Crystal & Space group & System & Method & Remark & Result \\
\hline
α-Al2O3 & No. 167 & Pt(Al), charge +2, spin 1/2, about C1 symmetry, nucleus: Pt with 6 O at 1.90 to 1.98 Å, part of the defect and with the most spin & PBEsol on HSE06 geometries & - & ∫(ρ↑ − ρ↓) dV over the atom's Voronoi cell 0.308 electrons \\
bare bixbyite Y2O3(111) & - & top Y atom (originally bonded to 5 O) carrying 1 SCH3 (the surface has 1 H on its O atoms), 1.94 nm² cell & r2SCAN+rVV10 & a state may be metastable & Bader charge of the Y atom 2.15 e; total ligand charge from Bader analysis -0.74 e; outward displacement of the Y atom -0.02 Å; shortest yttrium–surface bond length 2.13 Å; number of surface atoms still bonded to the Y atom 4 \\
fivefold site on the (01-12) surface of GaF3 & - & reaction Ga(CH3CN)* + 3 F* → Ga vacancy + GaF3(CH3CN)(g) at a top Ga atom (originally bonded to 5 F), 2.01 nm² supercell & r2SCAN+rVV10 & not checked against measurements & energy cost of releasing the etch product from the surface into the gas phase 5.39 eV \\
Sb_Mo defect 1.2 Å beneath the Si-terminated hexagonal MoSi2(10-11) surface & - & optimized geometry has Sb off its nominal site & BEEF-vdW on rescaled rev-vdW-DF2 geometries & the same calculation in rev-vdW-DF2 missed its lab check on pure metals; metastable, as the impurity lies lower away from the site & substitution energy of Sb for Mo (Sb referenced to gas-phase SbH3 minus 3/2 H2, Mo to solid Mo) 0.33 eV; segregation energy ΔE_seg referenced to a like site 4.6 Å beneath the surface (negative values favour this site) -4.30 eV \\
ZnO(10-10) (wurtzite), hydroxylated, with 3.0 terminal OH/nm², 3.0 bridging OH/nm² and 3.0 H2O/nm² & - & C atom (in C4H10AlO; bonded to 3 H and Al) of the adsorbed product of the step O-H* + AlMe2(OiPr) → O-AlMe(OiPr)* + CH4, areal coverage of 0.75 per square nanometer & r2SCAN+rVV10 & the product may have lower forms & shortest C–H bond length 1.09 Å; maximum C–H bond length 1.10 Å; C-Al bond distance 1.95 Å; height z (z = 0 at the top heavy atom of the adsorbate-free surface) 2.9 Å \\
Ge(100)-(2×1), with one OH and one H on each dimer, and every OH on the same side of the row & - & Si atom (in SiH2; bonded to 2 H, and to O and Ge of the surface) of reacted Si2H6 (split into H3OSi (with OH from the slab, on Ge) and H4Si (with no bond to the surface)), coverage 0.78 per nm² & r2SCAN+rVV10 & other products may be lower & Si-H bond distance 1.48 Å; length of the Si-O bond to the substrate 1.67 Å; length of the Si-Ge bond to the substrate 2.39 Å; height z (z = 0 at the top heavy atom of the adsorbate-free surface) 0.5 Å \\
hexagonal La2O3(0001) hydroxylated to 10.0 OH groups/nm² & - & surface O atom (bonded to 2 La, and to Zr of the adsorbate; 0.2 Å below the adsorbate-free surface's top heavy atom) beside the adsorbed product of the step O-Zr(NMe2)3* + H2O → O-Zr(NMe2)2(OH)* + HNMe2 (earlier: Zr(NMe2)4 binds at O-H and loses NMe2 as HNMe2), areal coverage of 0.83 per square nanometer & r2SCAN ΔSCF on r2SCAN+rVV10 geometries & its lab check passed, but had no case like this; one of several forms of this termination; the surface is metastable, as it has a lower form; the product may have lower forms; a little less sure, as it converged slowly & E_B(O 1s) (adsorbate-free surface E_vac = 0, calibrated to one experimental line) 532.42 eV \\
InN (0001) face covered with adsorbed hydrogen & - & reaction AlCH3(g) + H* → AlH(CH3)* (insertion in a surface bond) at a surface In atom, H-covered to 0.75 monolayer, 1.30 nm² periodic surface cell & rev-vdW-DF2//r2SCAN+rVV10 & not checked against measurements; a carrier lies partly on the slab's underside & ΔE‡ (from the adsorbed state) 0.55 eV; saddle-point energy relative to the separated reactants -1.81 eV; reverse activation barrier E_a(rev) 0.49 eV \\
gaseous Y(NMe2)2(OH) & - & name: bis(dimethylamido)(hydroxo)yttrium & CCSD(T)//ωB97X-D3(BJ) & not checked against measurements & vertical ionization energy 7.60 eV; adiabatic ionization energy 7.02 eV; vertical electron affinity 0.18 eV; adiabatic EA 0.46 eV; first VDE of the corresponding monoanion 0.66 eV \\
monoclinic Ga2O3 & - & Mg(Ga)-Sn(Ga) complex, charge +1, spin 1/2, on the Ga site with 6 O at a mean 2.00 Å and the Ga site with 6 O at a mean 2.00 Å, about C1 symmetry, nucleus: Ga with 6 O at 1.93 to 2.09 Å, 2.09 Å from the atom with the most spin & DD-PBE0 on HSE06 geometries & the isotropic part lacks core polarization & isotropic hf interaction constant a of ⁶⁹Ga -40.7 MHz; axial hyperfine coupling constant b of ⁶⁹Ga (with A∥ = a + 2b) -0.33 MHz \\
bare Cu2O(111) surface & - & C atom (in C3H7Cl2Si; bonded to 2 H, C and Si) of reacted Si(nPr)Cl3 (split into C3H7Cl2Si (on Cu and O) and Cl (on Cu)), areal coverage of 0.81 per square nanometer & HSE06 ΔSCF on r2SCAN+rVV10 geometries & its lab check passed, but had no case like this; another termination may be more stable; the surface is metastable, as it has a lower form; includes a rearrangement of the slab; other products may be lower & E_B(C 1s) (adsorbate-free surface E_vac = 0, calibrated to one experimental line) 290.08 eV \\
R3m phase of InGaZnO4 with hafnium impurities occupying 4% of the zinc lattice sites (4.9×10²⁰ per cm³) & - & ordered uncharged dopants in a crystal with separate gallium and zinc layers, r2SCAN-optimized lattice of the undoped material, spin-orbit effects ignored & TASK on r2SCAN geometries & not checked against measurements & mean energy of the Hf d level in the conduction band relative to the VBM 5.89 eV; lower edge of the resonant Hf d level in the CB with respect to the VBM 5.78 eV; energy above the valence band edge of the top of the Hf d level in the conduction band 5.99 eV; fractional occupation of the Hf d level in the conduction band 0.0 %; dopant (Hf) contribution to the Hf d level within the conduction band (CB) 41 % \\
third transition state for cleavage of the Si–O bond in the SiO2 cluster model Si(OSiH3)(OH)F-OSiH3 by H2F3⁻ in aqueous solution & - & 3 further explicit waters, etchant at 1 mol/L, associative path; at this point: Si-O breaks & B3LYP-D4/C-PCM & - & internuclear distance of the scissile Si–O bond to the leaving group 2.272 Å; imaginary frequency (absolute value) 155 cm^-1 \\
clean Si(001)-2×1, with its top two layers of Ge & - & band of the Ge-H stretch of GeH bonded to three Ge (one mode per cell) at the reacting site after the step AsH3(g) → AsH2* + H* (at the two atoms of one dimer (bare Ge and bare Ge)), 2.4 nm² surface cell & rev-vdW-DF2 & the product may have lower forms & harmonic frequency ω 1971 cm^-1 \\
tetragonal (P42/nmc) HfO2 co-doped with 9.38 at.% Ga and 9.38 at.% V (cation basis) & - & σ = 0, single SQS configuration, Hf26Ga3V3O64 & r2SCAN+rVV10 & the tetragonal cell is distorted, and is tetragonal only on average & mean Z* of Ga 3.31 e; mean Z* of Hf 5.26 e; mean Z* of V 5.35 e; mean Z* of O -2.54 e \\
O interstitial (O_i) near the interface, o-Hf0.5Zr0.5O2(100) on a-SiO2 & - & 0.4 Å into the orthorhombic Hf0.5Zr0.5O2 from interface 2, bonded to 1 Hf + 1 Si + 1 Zr at charge +2, bonded to 1 Hf + 1 Si + 1 Zr at charge -2 & HSE06 & one site in one model; the defect moves or rebonds away from this site; this method missed its lab check; includes rebonding & vertical +1 → 0 transition level above the valence band maximum of orthorhombic Hf0.5Zr0.5O2 3.95 eV; E(q = 0, geometry of q = +1) − E(q = 0, relaxed geometry) 2.47 eV; mass-weighted distortion ΔQ (+1/0) 5.2 amu^½ Å \\